Task: estimate the HSE06-D3(BJ)//r2SCAN+rVV10 result for the etch step *InF3 + *O + HF(g) + H2O(g) → *InF3-F + *O-H + H2O(g) (HF splitting its H-F bond over InF3 and O, with H2O as the proton's relay) on fluorinated bixbyite In2O3(111), with 10.1 F per nm² (at a site with one In that starts bonded to O at 2.09, O at 2.17, O at 2.29, F at 2.11, F at 2.16 and F at 2.24 Å, 1.78 nm² cell) (remark: not checked against measurements; a surface atom is also pulled from its site; the surface has many forms, and lower ones may exist).
Answer: reaction energy (from the separated reactants to the separated products) -0.25 eV, reaction energy (from the separated reactants to the adsorbed products, before desorption) -1.19 eV and desorption energy of the gaseous product 0.94 eV

Task: estimate the HSE06-D3(BJ)//r2SCAN+rVV10 result for the reaction O-H* + O-Al(OMe)2* → (O)2Al(OMe)* + MeOH (later ligand exchange; following O-H* + Al(OMe)3 → O-Al(OMe)2* + MeOH; the grafted Al is bonded to one O and two OH of the surface) on hydroxylated α-Al2O3(0001), with 15.3 bridging OH per nm² (1.37 nm² cell) (remark: not checked against measurements).
Answer: reaction energy (to the separated products) 0.51 eV, reaction energy (to the adsorbed products, before desorption) -0.21 eV and desorption energy of the gaseous product 0.72 eV

Task: estimate the RPBE//rev-vdW-DF2 result for the reaction cyclo[CCHCHCHCH]* → CHCHCHCHC* on Al/Ru-terminated RuAl(110) (remark: not checked against measurements).
Answer: reaction energy (each species adsorbed separately) -0.33 eV

Q: What does RPBE//rev-vdW-DF2 give for the reaction SiH2Cl2* → SiHCl2* + H* on Si-terminated TaSi2(10-12) precovered with 3.9 N(CH3)2 per nm² (1.53 nm² cell) (remark: not checked against measurements; an adsorbed state may be short-lived; it may split as it lands; the layer rearranges into a higher form than its reference, and a lower one may exist; the surface itself rearranges)?
A: The reaction energy (each species adsorbed separately) is 0.98 eV.

Q: What does HSE06-D3(BJ)//r2SCAN+rVV10 give for the etch step *YF2 + *O + HF(g) + HF(g) → *YF2-F + *O-H + HF(g) (HF splitting its H-F bond over YF2 and O, with a second HF as the proton's relay) on fluorinated bixbyite Y₂O₃(111) surface with 3.1 bridging F/nm² (1.94 nm² slab model) (remark: not checked against measurements)?
A: The reaction energy (from the separated reactants to the separated products) is -1.59 eV and the reaction energy (from the separated reactants to the separated products, at the best site found) is -1.59 eV.

Q: What does PBE0-D3(BJ) on r2SCAN+rVV10 geometries give for the reaction Se-Se + H2 → Se-H + H-Se of one molecule with one Se-Se bond in amorphous-phase GeSe₂ (single bond picked as typical, 2.34 Å, attacked Se with Se/Ge neighbour counts 1/1, leaving Se with Se/Ge counts 1/1, angle 102° to the bond) (remark: the same calculation in r2SCAN+rVV10 missed its lab check on reaction energies; a learned potential made the glass)?
A: The reaction energy (from the free gas and the empty glass, negative if favourable) is 0.05 eV.

Q: What does rev-vdW-DF2//r2SCAN+rVV10 give for the reaction CH3* + H* → CH4(g) (recombinative desorption) at two top atoms that face each other across a trough (Si-CH3 and Ge-H) on otherwise H-covered Si(110) (1.25 nm² cell) (remark: not checked against measurements)?
A: The reaction energy (to the separated products) is 1.66 eV, the reaction energy (to the adsorbed products, before desorption) is 1.56 eV and the desorption energy of the gaseous product is 0.11 eV.

Q: What does r2SCAN+rVV10 give for the reaction Ru(EtCp)2 → Ru(EtCp)* + EtCp* (dissociative adsorption) on bare Ru(0001) surface (lateral cell area of 1.01 nm²) (remark: not checked against measurements)?
A: The reaction energy (from the separated reactants to the product) is -3.74 eV and the reaction energy (from the separated reactants to the product, at the best site found) is -3.94 eV.